Simulation summary

[PET-OMat-S+D3(BJ) (machine-learned potential)] SnSSe (P-3m1): V/N = 24.3 Å³ per atom
[HSE06 hybrid DFT] Hf2Zr2SrBa3O12 (I4mm): theoretical direct gap Eg,dir = 4.931 eV
[DFT (PBE)] AgCuSn (I4mm), at 4 GPa: V/N = 17.5 Å³ per atom
[DFT (PBEsol)] ZnMg3O4 (R-3m): theoretical direct gap Eg,dir = 3.313 eV
[DFT (PBE)] NiFeO2 (P4/mmm), -1.5% (001) biaxial strain: theoretical Eg = 0.00 eV
[r2SCAN meta-GGA] Pd2Ru3Ge2Si3 (Cmmm), at 1.5 GPa: density of states within about 0.2 eV of the Fermi energy = 0.281 states/eV per atom
[HSE06 hybrid DFT] NiCoPd2O4 (C2/m): total magnetic moment per atom = 0.19 μ_B/atom
[DFT (PBE)] Pt2NiGe2 (Amm2), at 2.5 GPa: density of states within about 0.2 eV of the Fermi energy = 0.423 states/eV per atom